{"compound": "Mg3 O4 V1", "space_group": "P2/c", "method": "r²SCAN+U", "largest atomic magnetic moment [Bohr magnetons]": 2.20, "spontaneous magnetization [T]": 0.00, "energy advantage of parallel spin alignment over the best alternative arrangement [meV per magnetic atom]": -144}
{"compound": "gamma-TiCu", "method": "linear response in r²SCAN", "electron-phonon coupling parameter λel-ph": 0.31}
{"compound": "Al3 Br12 Sm1", "space_group": "P3_121", "system": "(10-11) facet", "method": "r²SCAN+rVV10", "surface energy γ [J/m²]": 0.16}
{"compound": "Ga1 N1 Ti3", "space_group": "Cmcm", "method": "r2SCAN", "electrical resistivity due to phonon scattering at room temperature in the direction of highest conductivity (r²SCAN plus any spin-orbit coupling correction) [μΩ·cm]": 15.63}